A nearest-neighbor V_In–S_P pair in indium phosphide InP (net charge 0, S = 1 spin state, roughly Cs-symmetric) was studied in PBEsol on HSE06 geometries (remark: the ground state is unsure), where its summed spin population Σρ(In) equals 0.13 electrons, its summed spin population Σρ(P) equals 1.86 electrons and its summed spin population Σρ(S) equals 0.01 electrons.